WC predicts that SnGe₂SeTe₂ (P3m1) (+5.4% shear strain between [0001] and [1-100]) (remark: doubtful: the gap is so narrow that the bands may be crossed or inverted) has a calculated smallest direct gap of 0.282 eV.